Calculated properties

Calculations on cubic ReO$_{3}$ [Pm$\bar{3}$m, cubic] with Ziman's formula (on r2SCAN's electron-phonon coupling, with PBEsol's spin-orbit correction) yield a temperature coefficient of the phonon-limited resistivity at room temperature of 0.551 % per K. Calculations on ordered In$_{0.5}$Ga$_{0.5}$Te [R3m, rhombohedral] (temperature: 600, bands: hse06, doping: 19) with Boltzmann transport at a constant relaxation time (r2SCAN's bands fitted to HSE06's, with spin-orbit coupling) yield a CRTA Seebeck coefficient α at 600 K for 10¹⁹ cm⁻³ electron doping of -402 uV/K, a m*$_{cond}$ (10¹⁹ electrons/cm³, 600 K) of 0.30 m_e, an n-type complexity factor N$_{v}$*K* at 600 K and n = 10¹⁹ cm⁻³ of 7.3, a maximum n-type power factor at 600 K (τ = 10 fs) of 50.0 μW/(cm K²), a maximum n-type power factor along the best axis at 600 K (τ = 10 fs) of 61.3 μW/(cm K²) and a ratio of the maximum n-type power factor along the best axis to the worst-axis power factor at the same carrier concentration and 600 K of 2.2. Calculations on Zr$_{2}$HfN$_{4}$ [Fd$\bar{3}$m, cubic] with a learned potential, quasi-harmonic to first order, on a structure that the potential relaxed and DFT didn't yield an orientationally averaged coefficient of linear thermal expansion α at room temperature from a machine-learned interatomic potential of 5.0 ppm/°C, an average coefficient of linear thermal expansion between 300 and 1000 K from a machine-learned interatomic potential of 6.1 ppm/°C, a Grüneisen γ (300 K, ML potential) of 1.42, a thermal pressure coefficient at room temperature from a machine-learning potential of 3.30 MPa/K, an α$_{a}$(300 K) from a machine-learned interatomic potential of 5.0 ppm/°C and an α$_{b}$ (300 K, MLIP) of 5.0 ppm/°C. Calculations on β-W with r2SCAN yield a crystallographic density D$_{x}$ of 18.92 g/cm³, an E$_{coh}$ per atom of 7.86 eV atom⁻¹ and an electronic DOS g(E$_{F}$) of 0.302 per eV per atom. In experiments on W (Pm-3n), the density is 19 g/cm³ (β-W (A15), X-ray density from lattice constant). In experiments on W (Im-3m), the cohesive energy is 203 kcal/mol (298 K). Calculations on PdNi$_{3}$O$_{8}$ [R$\bar{3}$m, rhombohedral] with HSE06 yield a calculated minimum direct band gap of 2.74 eV. Calculations on Al$_{2}$RuRe$_{4}$Mo$_{7}$ [P4/mmm, tetragonal] with r2SCAN yield a shear modulus G of 132 GPa and an E of 341 GPa. With r2SCAN, we obtain for Zn$_{3}$Cu$_{8}$GeS$_{12}$ [Cm, monoclinic] a net magnetic moment μ of 0.00 Bohr magnetons per atom. With LDA, we obtain for InCu$_{3}$ [Fm$\bar{3}$m, cubic] a net magnetic moment μ of 0.00 Bohr magnetons per atom. Calculations on NbSiTe [P4/nmm] (spin-orbit: if heavy) with Eliashberg theory (on r2SCAN's linear response, with PBEsol's spin-orbit correction) yield an isotropic Eliashberg T$_{c}$ of 0.0 K, a superconducting transition temperature from anisotropic Eliashberg theory in r2SCAN, including any correction for spin-orbit coupling of 0.0 K, a total EPC strength of 0.26, a r2SCAN logarithmically averaged phonon energy ħω_log, with the spin-orbit coupling correction if any of 18.0 meV, a r2SCAN electronic specific heat coefficient γ, including any spin-orbit correction of 3.90 mJ/(mol K²) and a product λ⟨ω²⟩ of EPC constant and mean square phonon frequency in r2SCAN, with any SOC correction of 151 meV². Calculations on ordered GeSb$_{0.5}$As$_{1.5}$ [Pbam, orthorhombic] (gap: HSE06, wavelength: 365, period: 100, width: 30, height: 150) with r2SCAN with the gap of HSE06, with independent particles yield a film refractive index at 365 nm of 4.01 and an extinction coefficient κ of the film at a wavelength of 365 nm of 2.12. Calculations on Th$_{2}$As$_{3}$S [Pmma, orthorhombic] with r2SCAN+rVV10 yield a width of the photon-energy interval showing hyperbolic behaviour of 1.25 eV, a C* of 8, a lightness index L* of 66, a colour coordinate a* of 2, a CIE 1976 colour parameter b* of -7 and a lowest principal plasma energy of 1.16 eV. With r2SCAN, we obtain for CdAg$_{2}$SiTe$_{4}$ [I$\bar{4}$, tetragonal] a formation enthalpy of -0.23 eV atom⁻¹.